First-principles data

| Compound | Space group | Case | Method | Remark | Result |
|---|---|---|---|---|---|
| Li2TeS3 | P2_1/c, no. 14 | (001) facet, 11.5-Å-thick slab | DFT (PBEsol) | - | electron affinity 4.48 eV |
| Ga5In2Sb7 | Cm, no. 8 | - | N12 | doubtful: the k-points may have missed a band edge, or a crossing of bands | computed gap between filled and empty levels 0.049 eV |
| Ni4Co4Mn | I4/mmm, no. 139 | - | HSE12 | - | net moment 1.72 μB/atom |
| Zr3O | P6322 | (11-20) surface, 14.0 Å film | DFT (PBEsol) | - | density of states within about 0.2 eV of the Fermi level 0.841 states/eV per atom |
| Pb4S3Se | Pmmn, no. 59 | (100) facet, 10.5-Å-thick slab | DFT (r2SCAN) | - | ionization energy 4.43 eV |
| TiHf2N2O3 | Amm2, no. 38 | neutral V_Hf (site 1 of 3), 48-atom supercell | DFT (PBEsol) | doubtful: two programs disagree under PBEsol | net spin moment of the cell 4 μB; largest spin moment on one atom 1.023 μB |
| kesterite-type ZnCu2GeTe4 | - | Pd_Cu (site 2 of 2), substituted fraction x = 1/8 | DFT (r2SCAN) | - | computed gap between filled and empty levels 0.000 eV |
| LuRbFr2F6 | Fm-3m, no. 225 | (110) facet, 6.8-Å-thick slab | r²SCAN+D3(BJ)-ATM | - | electron affinity 1.18 eV |
| Cu3Pt4W | I4/mmm, no. 139 | - | PET-OMat-S (machine-learned potential) | - | bulk modulus 203 GPa |
| Zr5K4O12 | P-3m1, no. 164 | Ba_K (site 2 of 2), substituted fraction x = 1/8 | DFT (r2SCAN) | - | substitution energy -0.60 eV |
| CoRu7 | P-6m2, no. 187 | - | MACE-MPA-0 (machine-learned potential) | - | bulk modulus 322 GPa |
| Pt2BiSe3 | R-3m | neutral Pt vacancy (6-fold site), 48-atom cell, from the pure elements | MACE-MPA-0 (machine-learned potential) | doubtful: it includes the strain energy of another functional's geometry | defect formation energy 1.47 eV |